1. reaction Ru(CH2CHCH2)2(cod)* → Ru(CH2CHCH2)(cod)* + CH2CHCH2* on Ru(0001) precovered with 10.1 H per nm², 1.59 nm² cell, cod: 1,5-cyclooctadiene: harmonic transition-state theory on optB88-vdW//rev-vdW-DF2 (remark: the same calculation in rev-vdW-DF2 missed its lab check on clean surfaces' barriers; the search may have missed a lower arrangement of the layer; any barrier to entering the layer is left out; may be too fast, as any rise to the separated fragments isn't counted) log10 γ (reaction probability per gas-phase collision with the surface, no blocking by the layer, 300 °C) 0.0
2. reaction Mo(C6H6)(CO)3* → Mo(cyclo[CCHCHCHCHCH])(CO)3* + H* on Mo(110) precovered with 9.1 NH per nm², 1.75 nm² cell: harmonic transition-state theory on r2SCAN+rVV10//rev-vdW-DF2 (remark: the same calculation in rev-vdW-DF2 missed its lab check on clean surfaces' barriers; the barrier may be too high, as the path starts above the reactants' lowest state; counts from the reactant's rearranged layer; the top may be too high, as its layer is in a higher form than the reactant's; may be too fast, as any rise to the separated fragments isn't counted) log10 γ (reaction probability per gas-phase collision with the surface, no blocking by the layer, 300 °C) 0.0